{"compound": "LuBiO3", "space_group": "P21/m", "method": "HSE06 with spin-orbit coupling", "calculated band gap [eV]": 3.32}
{"compound": "PrPt2", "space_group": "Fd-3m, No. 227", "method": "DFT (PBE)", "remark": "4f levels left out", "calculated band gap [eV]": 0.00}
{"compound": "MnNbBr6", "space_group": "P-31m, No. 162", "method": "r²SCAN+U", "calculated band gap [eV]": 0.41}
{"compound": "Hf(HPO3)2", "space_group": "P-3m1", "method": "HSE06 hybrid DFT", "calculated band gap [eV]": 6.71}
{"compound": "LaY2N3", "space_group": "I4/mmm", "method": "HSE06 hybrid DFT", "calculated band gap [eV]": 0.50}
{"compound": "LiSbO3", "space_group": "R-3", "method": "an optimally tuned hybrid with spin-orbit coupling", "calculated band gap [eV]": 6.11}
{"compound": "RaBaZrPoO6", "space_group": "R3, No. 146", "method": "HSE06 hybrid DFT", "calculated band gap [eV]": 3.88}
{"compound": "Sr2Au5Cd12", "space_group": "R-3m, No. 166", "method": "r2SCAN meta-GGA", "calculated band gap [eV]": 0.00}
{"compound": "RbCu2Br3", "space_group": "Cmcm", "method": "HSE06 hybrid DFT", "calculated band gap [eV]": 3.36}
{"compound": "RbSrCl3", "space_group": "Cmcm, No. 63", "method": "G0W0 with spin-orbit coupling", "calculated band gap [eV]": 8.52}
{"compound": "MnFe6Ga", "space_group": "Fm-3m", "method": "r2SCAN meta-GGA", "calculated band gap [eV]": 0.00}
{"compound": "BaOs2Ge2", "space_group": "I4/mmm, No. 139", "method": "DFT (PBE)", "calculated band gap [eV]": 0.00}
{"compound": "Mn5SbTe8", "space_group": "R-3m, No. 166", "method": "r²SCAN+rVV10", "calculated band gap [eV]": 0.47}
{"compound": "Li2B2H7(BH4)", "space_group": "P1, No. 1", "method": "DFT (PBE)", "calculated band gap [eV]": 6.51}
{"compound": "beta-BeO", "method": "r²SCAN0", "calculated band gap [eV]": 10.56, "experiment": "BeO (P63mc): band gap = 10.4 eV"}
{"compound": "Rb2InAsCl6", "space_group": "Fm-3m, No. 225", "method": "HSE06 hybrid DFT", "calculated band gap [eV]": 0.22}
{"compound": "ZrIr4Be", "space_group": "P4/mmm, No. 123", "method": "r2SCAN meta-GGA", "calculated band gap [eV]": 0.00}
{"compound": "NaMg2InSe4", "space_group": "R-3m, No. 166", "method": "HSE06 hybrid DFT", "calculated band gap [eV]": 2.32}
{"compound": "HfIr2Pt", "space_group": "P4/mmm, No. 123", "method": "DFT (PBE)", "calculated band gap [eV]": 0.00}
{"compound": "BaCa2Sb2", "space_group": "I4/mmm", "method": "HSE06 hybrid DFT", "calculated band gap [eV]": 0.54}
{"compound": "CaCO3", "space_group": "P4_1, No. 76", "method": "HSE06 hybrid DFT", "calculated band gap [eV]": 6.68}
{"compound": "LuWN3", "space_group": "R3c, No. 161", "method": "r²SCAN+rVV10", "calculated band gap [eV]": 1.87}
{"compound": "Sc3Pd2Au5Zn4", "space_group": "R-3m, No. 166", "method": "r2SCAN meta-GGA", "calculated band gap [eV]": 0.00}
{"compound": "PbCdO3", "space_group": "R-3", "method": "HSE06 hybrid DFT", "calculated band gap [eV]": 1.17}